| Crystal | Symmetry | Case | Functional | Shortest N-Ir distance [Å] |
|---|---|---|---|---|
| Ir | Fm-3m | Mn-N pair (Mn on Ir's site and interstitial N), 108-site supercell, 1.80 Å apart, sharing no host neighbours, N beside 3 Ir | DFT (r2SCAN) | 1.91 |